DFT results

Within HISS, SnSi4GeC4 (Cm) is found to have a mean density of states in a window of roughly ±0.4 eV centred on EF of 0.049 states/eV per atom and a formation energy referenced to the Imm2 phases of SnSi4Ge5 and SnSi4C5 of 236.4 meV atom⁻¹.
Zr3S5Te (P3m1) was studied in vdW-DF3-opt1, where its volume per atom equals 23 Å³ per atom.
RhPtCu4 (P4/mmm) was studied in PET-OMAD-S (machine-learned potential), where its bulk modulus B0 equals 176 GPa.
YKTe2 (R3m) was studied in r²SCAN, where its ΔHf equals -1.7 eV per atom.
GaSbS2 (P2/c) was studied in GGA-PBEsol, where its computed band gap equals 0.0 eV.
AgCuNi2C8N8 (Amm2) was studied in r2SCAN+rVV10 (remark: doubtful: the cell and its end members may not have kept one structure), where its formation energy referenced to the Cmcm phases of NiCuC4N4 and NiAgC4N4 equals 11.54 meV atom⁻¹.
PdBaO3 (P6_3mc) was studied in GGA-PBEsol, where its mean clamped-ion dielectric constant equals 5.746 and its n_avg (long-wavelength limit, mean over directions) equals 2.397.
HfTaN (P3m1) (on the lattice of HfZrN) was studied in LDA, where its mean density of states in a window of roughly ±0.2 eV centred on EF equals 0.265 states/eV per atom and its Fermi-surface average of vF equals 3.982 10⁵ m/s.
Pb3BaO4 (I4mm) was studied in r²SCAN, where its volume per atom equals 21 Å³ per atom.
AlTiHf2 (Fm-3m) was studied in GGA-PBEsol, where its min. optical phonon freq. at Γ (imag. as negative) equals 107.8 cm-1.
HfTa4Mo (P-1) was studied in HSE06, where its computed band gap equals 0.0 eV.
Within HSE06, Bi4SnS7 (P-3m1) (-2.4% uniaxial strain parallel to [11-20]) is found to have a computed direct band gap of 1.125 eV.
Within HSE06, Hf2N2O (I4/mmm) is found to have a computed direct band gap of 3.387 eV.
Within BEEF-vdW, ZnPt7 (Fm-3m) is found to have a bulk modulus B0 of 207 GPa.
Ir3Mg (Imm2) (under 12 GPa pressure) was studied in HSE06 (remark: without LO-TO splitting), where its ω_max(Γ) equals 372 cm-1.
Within AM05, RuLi (P-6m2) is found to have a mean density of states in a window of roughly ±0.2 eV centred on EF of 0.847 states/eV per atom, a Fermi-surface average of vF of 5.247 10⁵ m/s, a directionally averaged bare plasma frequency of 8.012 eV, an in-plane Drude plasma frequency of 9.804 eV, a c-axis unscreened plasma energy of 0.577 eV and a ρ × λ (directional average) of 5.408 10⁻¹⁶ Ω m².